Computed values

compound & space group & system & method & remark & result \\
\hline
tetragonal MgAg2F8 & I422 & - & PBEsol & doubtful: two programs disagree under PBEsol & reflectance at 589 nm 15.06 %; k at 589 nm 0.450 \\
cubic Mo3Au & Pm-3n & - & PBEsol & - & Poisson's ratio from the Hill-averaged bulk and shear moduli 0.363; polycrystalline longitudinal elastic wave velocity vl 5.369 km/s; transverse sound velocity vt of the polycrystalline aggregate 2.487 km/s; elastic-constant Debye temperature TD 333.9 K \\
rhombohedral MnRu2Ga & R-3m & ε_biax = -0.75% in the (10-10) plane & r2SCAN & - & cell length c 10.22 Å; density ρ 10.37 g/cm3; mean nearest-neighbour distance 2.556 Å; shortest Ga–neighbor distance in the first coordination shell 2.557 Å; d_max from Ga to its first coordination shell 2.587 Å; out-of-plane strain normal to (10-10) 0.479 % \\
monoclinic C3H5AuClN & P21/m & at a pressure of 4 GPa & LDA & - & calculated smallest direct gap 3.202 eV \\
Ca2Hf2ZrO8 & C2/m & - & GW (G₀W₀@r2SCAN) & - & calculated smallest direct gap 6.285 eV \\
monoclinic MnIrO4 & P2/m & ε_biax = +2% in the (100) plane & mBEEF & doubtful & magnetic moment per atom 0.34 μ_B/atom \\
Ag5Sn2 & P-1 & -1.6% biaxial strain in the (010) plane & PET-MAD-S 1.6 (machine-learned potential) & - & average volume per atom 19.3 Å³ per atom \\
Mg4Ge3Se5Te2 & R3m & - & r2SCAN & - & average volume per atom 22.8 Å³ per atom \\
trigonal Sr3NbFe2S9 & P-3m1 & - & OFR2 & - & density of states N(E) averaged over approximately EF ± 0.4 eV 0.520 states/eV per atom; near-EF spin polarization -34.56 %; largest single-site spin moment (m_max) 2.787 μB \\
Cd4ZnS5 & R3m & +1.6% biaxial strain in the (0001) plane & vdW-DF2 & - & directionally averaged hole effective mass (harmonic mean) 0.320 m₀ \\
trigonal VPt3Se4Te4 & P3m1 & spin-unpolarized & LDA & doubtful: it includes the strain energy of another functional's geometry & energy difference E − EFM (reference initialized as FM) 102.8 meV per V atom \\
rhombohedral Hg2Zn2S3Se & R3m & - & r2SCAN & - & ΔEf -0.53 eV per atom \\
rhombohedral Ti7In4 & R-3m & - & MACE-MPA-0 (machine-learned potential) & - & average volume per atom 19.3 Å³ per atom \\
rock-salt TaC & Fm-3m & +0.8% uniaxial strain along [110] & MACE-MPA-0 (machine-learned potential) & - & E_strain 1.113 meV atom⁻¹; uniaxial tensile stress (negative in compression) 3.988 GPa \\
triclinic C5H6N2O4 & P-1 & at a pressure of 3 GPa & LC-ωPBE & - & calculated smallest direct gap 10.62 eV \\
D019 Ti3In & P63/mmc & +1% strain along the [1-100] axis, no transverse cell relaxation & r2SCAN & - & mean nearest-neighbour distance 2.927 Å; shortest In–neighbor distance in the first coordination shell 2.942 Å; d_max from In to its first coordination shell 2.977 Å \\